DFT results

According to PET-OMat-S (machine-learned potential), CuAg (No. 191) (remark: without LO-TO splitting) has a highest Γ-point phonon frequency of 235 cm^-1. According to DD-r²SCANH, ZrSe2I2 (No. 12) (-1% isotropic strain within the (001) plane) has a calculated minimum direct band gap of 2.357 eV.